1. SeTe<sub>2</sub> in P6<sub>3</sub>mc, hexagonal, Cmc2₁ starting structure: rev-vdW-DF2 relative energy E<sub>rel</sub> (reference: P63mc structure) -0.01 meV/atom
2. wurtzite zinc monosulfide in P6<sub>3</sub>mc, hexagonal, starting from the wurtzite structure: LDA (remark: doubtful: it includes the strain energy of another functional's geometry) relative energy E<sub>rel</sub> (reference: P63mc structure) 4.73 meV/atom
3. intermetallic HfCuSn in P6<sub>3</sub>/mmc, hexagonal: LDA (remark: doubtful: it includes the strain energy of another functional's geometry) relative energy E<sub>rel</sub> (reference: P63mc structure) 6.21 meV/atom
4. 2H-carborundum, starting from the wurtzite structure: r²SCAN relative energy E<sub>rel</sub> (reference: P63mc structure) 4.20 meV/atom
5. calcium silver arsenide (CaAgAs) in P-62m, hexagonal: N12-SX relative energy E<sub>rel</sub> (reference: P63mc structure) -51.12 meV/atom
6. InSeBr in P21/m: LDA (VWN) (remark: doubtful: it includes the strain energy of another functional's geometry) relative energy E<sub>rel</sub> (reference: P63mc structure) 6.48 meV/atom
7. intermetallic ScAgNiGa in P-6m2, hexagonal: HSE06 (remark: doubtful: it includes the strain energy of another functional's geometry) relative energy E<sub>rel</sub> (reference: P63mc structure) 9.61 meV/atom